First-principles data

Within ωB97X-D3(BJ), gaseous AlEt2 (name: diethylaluminium) is found to have a Hirshfeld charge on the Al atom of 0.36 e, a Hirshfeld charge on each ethyl ligand of -0.18 e, a Hirshfeld spin population on the Al atom of 0.76 and a Hirshfeld spin population on each ethyl ligand of 0.12.

gaseous AlH2(NEtMe2)⁺ (singlet, cation of: (ethyldimethylamine)dihydridoaluminium) was studied in ωB97X-D3(BJ), where its Hirshfeld charge on the Al atom equals 0.58 e, its Hirshfeld charge on each lone H on the central Al equals -0.12 e and its Hirshfeld charge on the ethyldimethylamine ligand equals 0.67 e.

Within ωB97X-D3(BJ), gaseous Al(CF3)3⁻ (doublet, anion of: tris(trifluoromethyl)aluminium) is found to have a Hirshfeld charge on the Al atom of 0.15 e, a Hirshfeld charge on each trifluoromethyl ligand of -0.38 e, a Hirshfeld spin population on the Al atom of 0.77 and a Hirshfeld spin population on each trifluoromethyl ligand of 0.08.

Within ωB97X-D3(BJ), gaseous Al(OAc)2⁻ (singlet, rearranged, anion of: bis(acetato)aluminium) is found to have a Hirshfeld charge on the Al atom of -0.01 e.

gaseous AlCl2(NMe2) (name: dichloro(dimethylamido)aluminium) was studied in ωB97X-D3(BJ), where its Hirshfeld charge on the Al atom equals 0.56 e, its Hirshfeld charge on each Cl atom equals -0.20 e and its Hirshfeld charge on the dimethylamido ligand equals -0.17 e.

gaseous AlH(NH3) (name: amminehydridoaluminium) was studied in ωB97X-D3(BJ), where its Hirshfeld charge on the Al atom equals -0.01 e, its Hirshfeld charge on the lone H on the central Al equals -0.24 e and its Hirshfeld charge on the ammine ligand equals 0.25 e.

gaseous AlCl3(py) (name: trichloro(pyridine)aluminium) was studied in ωB97X-D3(BJ), where its Hirshfeld charge on the Al atom equals 0.39 e, its Hirshfeld charge on each Cl atom equals -0.24 e and its Hirshfeld charge on the pyridine ligand equals 0.37 e.

Within ωB97X-D3(BJ), gaseous AlMe2(NEtMe) (name: (ethylmethylamido)dimethylaluminium) is found to have a Hirshfeld charge on the Al atom of 0.56 e, a Hirshfeld charge on each methyl ligand of -0.19 e and a Hirshfeld charge on the ethylmethylamido ligand of -0.18 e.

gaseous AlMe(OSiMe3)⁺ (singlet, rearranged, cation of: methyl(trimethylsiloxo)aluminium) was studied in ωB97X-D3(BJ), where its Hirshfeld charge on the Al atom equals 0.78 e.

Within ωB97X-D3(BJ), gaseous AlH(CF3)⁺ (singlet, rearranged, cation of: hydrido(trifluoromethyl)aluminium) is found to have a Hirshfeld charge on the Al atom of 0.85 e and a Hirshfeld charge on the H atom of -0.07 e.

gaseous AlCl3(NH3)⁻ (doublet, anion of: amminetrichloroaluminium) was studied in ωB97X-D3(BJ), where its Hirshfeld charge on the Al atom equals 0.03 e, its Hirshfeld charge on each Cl atom equals -0.30 e, its Hirshfeld charge on the ammine ligand equals -0.11 e, its Hirshfeld spin population on the Al atom equals 0.42, its Hirshfeld spin population on each Cl atom equals 0.01 and its Hirshfeld spin population on the ammine ligand equals 0.54.

gaseous AlH3(OH2)⁻ (doublet, in loosely held pieces, anion of: aquatrihydridoaluminium) was studied in ωB97X-D3(BJ) (remark: the ion is at best metastable), where its Hirshfeld charge on the Al atom equals -0.18 e and its Hirshfeld spin population on the Al atom equals 0.85.

Within ωB97X-D3(BJ), gaseous AlMe(NHtBu)⁻ (singlet, anion of: (tert-butylamido)(methyl)aluminium) is found to have a Hirshfeld charge on the Al atom of -0.17 e, a Hirshfeld charge on the methyl ligand of -0.40 e and a Hirshfeld charge on the tert-butylamido ligand of -0.43 e.

gaseous AlBr2⁻ (singlet, anion of: aluminium dibromide) was studied in ωB97X-D3(BJ), where its Hirshfeld charge on the Al atom equals -0.13 e and its Hirshfeld charge on each Br atom equals -0.43 e.

gaseous AlF3(OMe2)⁻ (doublet, in loosely held pieces, anion of: (dimethyl ether)trifluoroaluminium) was studied in ωB97X-D3(BJ) (remark: the ion is at best metastable), where its Hirshfeld charge on the Al atom equals 0.18 e, its Hirshfeld charge on each F atom equals -0.37 e, its Hirshfeld spin population on the Al atom equals 0.85 and its Hirshfeld spin population on each F atom equals 0.05.

gaseous AlMe2(iPr) (name: isopropyldimethylaluminium) was studied in ωB97X-D3(BJ), where its Hirshfeld charge on the Al atom equals 0.58 e, its Hirshfeld charge on each methyl ligand equals -0.20 e and its Hirshfeld charge on the isopropyl ligand equals -0.19 e.